{"compound": "cubic SrSnO3", "method": "r²SCAN", "second-order elastic constant C11 [GPa]": 323, "second-order elastic constant C12 [GPa]": 88.5, "second-order elastic constant C44 [GPa]": 92.8}
{"compound": "LaVSe4", "space_group": "P-1", "method": "r2SCAN+rVV10 shifted to the HSE06 gap", "calculated energy difference ΔE (absorption onset minus band gap) [eV]": 0.26, "direct optical absorption onset E_onset at 10 μm⁻¹ [eV]": 2.28, "direct-transition absorption coefficient α(589 nm) [per μm]": 2.3, "ideal solar cell efficiency η (thickness L = 0.5 μm, direct absorption) [%]": 19.8}